First-principles data

Calculations on the reaction [C7H17NO2Si]H* + MoCl5 → [C7H17NO2Si]MoCl4* + HCl at a full inhibitor layer of (3-aminopropyl)triethoxysilane (bound by APTES + H* → SiC7H18NO2* + C2H6O; 1.4 per nm²), less one molecule per cell, on amorphous SiO2 with 4.1 OH/nm² (1.45 nm² surface unit cell, gas-phase pressure of 10 Pa) with transition-state theory on optB88-vdW//r²SCAN+rVV10 (remark: not checked against measurements; an unconfirmed saddle; one patch of a glass that a learned potential made; the separated products may be too high; the slab has a lower form; with estimated vibrations) yield a log10 of the site-normalised net rate (s⁻¹) at 250 °C, parallel reactions not considered of -1.2, a log10 of the site-normalised net rate (s⁻¹) at 400 °C, parallel reactions not considered of -0.4 and a log10 of the site-normalised net rate (s⁻¹) at 550 °C, parallel reactions not considered of -0.5.

With transition-state theory on optB88-vdW//r²SCAN+rVV10, we obtain for the reaction Ru(EtCp)* + H2 → RuH(EtCp)* + H* (with that H on an atom that held the fragment) on amorphous Al2O3 with 7.2 OH per nm², carrying the product of O-H* + Ru(EtCp)2 → O-Ru(EtCp)* + EtCpH (1.11 nm² cell, gas at 10 Pa) (remark: not checked against measurements; one patch of a glass that a learned potential made; the adsorbed molecule has a nearly broken bond; the product can fall back, so it assumes a further step that takes 1 s; the slab has a lower form) a log10 of the site-normalised net rate (s⁻¹) at 150 °C, parallel reactions not considered of -15.6, a log10 of the site-normalised net rate (s⁻¹) at 250 °C, parallel reactions not considered of -14.7, a log10 of the site-normalised net rate (s⁻¹) at 350 °C, parallel reactions not considered of -14.0 and a log10 of the site-normalised net rate (s⁻¹) at 450 °C, parallel reactions not considered of -13.6.

With transition-state theory on rev-vdW-DF2//r²SCAN+rVV10, we obtain for the reaction O-H* + PH2(tBu) → O-PH(tBu)* + H2 (PH2(tBu) = (tert-butyl)phosphine) on amorphous HfO2 with 6.7 OH per nm² (1.19 nm² cell, gas at 10 Pa) (remark: this method missed its lab check on sticking probabilities; one patch of a glass that a learned potential made; other bonds change too; with estimated vibrations) a log10 of the site-normalised net rate (s⁻¹) at 150 °C, parallel reactions not considered of -16.5, a log10 of the site-normalised net rate (s⁻¹) at 250 °C, parallel reactions not considered of -13.6, a log10 of the site-normalised net rate (s⁻¹) at 350 °C, parallel reactions not considered of -11.6 and a log10 of the site-normalised net rate (s⁻¹) at 450 °C, parallel reactions not considered of -10.1.

Calculations on the reaction Ru(EtCp)2 → C14H17Ru* + H* (by C-H scission; Ru(EtCp)2 = bis(ethylcyclopentadienyl)ruthenium) at a full inhibitor layer of (dimethylamino)trimethylsilane (bound by SiMe3(NMe2) → SiC5H14N* + ½ H2; 2.0 per nm²), less one molecule per cell, on bare Mo(110) (1.54 nm² cell, gas at 10 Pa) with transition-state theory on rev-vdW-DF2//r²SCAN+rVV10 (remark: not checked against measurements; an unconfirmed saddle; assumes that the H is carried off; with estimated vibrations) yield a log10 of the site-normalised net rate (s⁻¹) at 150 °C, parallel reactions not considered of 4.2, a log10 of the site-normalised net rate (s⁻¹) at 250 °C, parallel reactions not considered of 4.1 and a log10 of the site-normalised net rate (s⁻¹) at 350 °C, parallel reactions not considered of 4.1.

With transition-state theory on r²SCAN+rVV10, we obtain for the reaction Ru(tmm)(CO)3 → Ru(CO)3* + tmm* (Ru(tmm)(CO)3 = tricarbonyl(trimethylenemethane)ruthenium) at a full inhibitor layer of butylamine (bound by BuNH2 → C4H10N* + ½ H2; 6.1 per nm²) on bare Cu(111) (1.48 nm² cell, gas at 10 Pa) (remark: not checked against measurements; a surface atom is drawn up, over an unknown barrier; from a constrained structure, not a true saddle; its electronic state is in doubt; the final products' energy is unknown; with estimated vibrations) a log10 of the site-normalised net rate (s⁻¹) at 150 °C, parallel reactions not considered of -38.7, a log10 of the site-normalised net rate (s⁻¹) at 250 °C, parallel reactions not considered of -31.4 and a log10 of the site-normalised net rate (s⁻¹) at 350 °C, parallel reactions not considered of -26.4.

With transition-state theory on rev-vdW-DF2//r²SCAN+rVV10, we obtain for the reaction Ru(EtCp)(dmpd) → C14H19Ru* + H* (by C-H scission, on the surface's metal atoms; Ru(EtCp)(dmpd) = (2,4-dimethylpentadienyl)(ethylcyclopentadienyl)ruthenium) on clean TiN(100) surface (1.16 nm² surface unit cell, gas-phase pressure of 10 Pa) (remark: this method missed its lab check on sticking probabilities; assumes that the H is carried off; its electronic state is in doubt) a log10 of the site-normalised net rate (s⁻¹) at 150 °C, parallel reactions not considered of -9.1, a log10 of the site-normalised net rate (s⁻¹) at 250 °C, parallel reactions not considered of -7.7, a log10 of the site-normalised net rate (s⁻¹) at 350 °C, parallel reactions not considered of -6.6 and a log10 of the site-normalised net rate (s⁻¹) at 450 °C, parallel reactions not considered of -5.8.

Calculations on the reaction N-H* + MoO2Cl2 → N-MoO2Cl* + HCl at a full inhibitor layer of pivalic acid (bound by tBuCOOH + NH2* → C5H9O2* + NH3; 3.4 per nm²), less one molecule per cell, on NH2/NH-terminated amorphous Si3N4 (4.3 NH2/nm², 4.3 NH/nm²) (1.16 nm² surface unit cell, gas-phase pressure of 10 Pa) with transition-state theory on optB88-vdW//r²SCAN+rVV10 (remark: not checked against measurements; its edge-sharing tetrahedra may be unusually reactive; one patch of a glass that a learned potential made; the slab has a lower form; with estimated vibrations) yield a log10 of the site-normalised net rate (s⁻¹) at 250 °C, parallel reactions not considered of -4.8, a log10 of the site-normalised net rate (s⁻¹) at 400 °C, parallel reactions not considered of -4.2 and a log10 of the site-normalised net rate (s⁻¹) at 550 °C, parallel reactions not considered of -3.7.

With transition-state theory on rev-vdW-DF2//r²SCAN+rVV10, we obtain for the reaction HfCl4 → HfCl3* + Cl* at a full inhibitor layer of benzaldehyde (bound by benzaldehyde → C7H5O* + ½ H2; 2.0 per nm²) on pristine W(110) (1.48 nm² surface unit cell, gas-phase pressure of 10 Pa) (remark: not checked against measurements; from a constrained structure, not a true saddle; the inhibitors move aside, over an unknown barrier; the product can fall back, so it assumes a further step that takes 1 s; with estimated vibrations) a log10 of the site-normalised net rate (s⁻¹) at 150 °C, parallel reactions not considered of 0.5, a log10 of the site-normalised net rate (s⁻¹) at 250 °C, parallel reactions not considered of -2.1 and a log10 of the site-normalised net rate (s⁻¹) at 350 °C, parallel reactions not considered of -4.0.

With transition-state theory on r²SCAN+rVV10, we obtain for the reaction [C8H10N]* + HfCp(NMe2)3 → NMe2* + [C8H10N]Hf(C5H5)(NMe2)2* (HfCp(NMe2)3 = (cyclopentadienyl)tris(dimethylamido)hafnium) at a full inhibitor layer of N,N-dimethylaniline (bound by PhNMe2 → C8H10N* + ½ H2; 1.9 per nm²) on pristine Ru(0001) (1.57 nm² surface unit cell, gas-phase pressure of 10 Pa) (remark: not checked against measurements; from a constrained structure, not a true saddle; the final products' energy is unknown; with estimated vibrations) a log10 of the site-normalised net rate (s⁻¹) at 150 °C, parallel reactions not considered of -55.2, a log10 of the site-normalised net rate (s⁻¹) at 250 °C, parallel reactions not considered of -46.0 and a log10 of the site-normalised net rate (s⁻¹) at 350 °C, parallel reactions not considered of -39.7.

With transition-state theory on r²SCAN+rVV10, we obtain for the reaction [C2H3O2]* + HfCl4 → Cl* + [C2H3O2]HfCl3* at a full inhibitor layer of acetic acid (bound by AcOH → C2H3O2* + ½ H2; 6.8 per nm²), less one molecule per cell, on pristine Co(0001) (1.47 nm² surface unit cell, gas-phase pressure of 10 Pa) (remark: not checked against measurements; from a constrained structure, not a true saddle; the product can fall back, so it assumes a further step that takes 1 s; with estimated vibrations) a log10 of the site-normalised net rate (s⁻¹) at 150 °C, parallel reactions not considered of -2.7, a log10 of the site-normalised net rate (s⁻¹) at 250 °C, parallel reactions not considered of -2.2 and a log10 of the site-normalised net rate (s⁻¹) at 350 °C, parallel reactions not considered of -1.8.